Computed values

Compound & Case & Functional & Remark & Result \\
\hline
carbon-depositing step CCCC* → CCC* + C* on silicon-terminated NiSi₂(111) & - & rev-vdW-DF2 & a much lower path may exist & r‡(C–C), breaking bond 2.29 Å; magnitude of the TS imaginary frequency with the slab atoms held fixed 291 cm^-1; net QTAIM charge on the adsorbate in the transition state -3.52 e; zero-point vibrational energy correction to the forward reaction barrier -0.07 eV \\
gaseous Mg(OtBu) & name: (tert-butoxo)magnesium & ωB97M-V//ωB97X-D3(BJ) & not checked against measurements & IE_ad (rearranged cation structure) 6.98 eV \\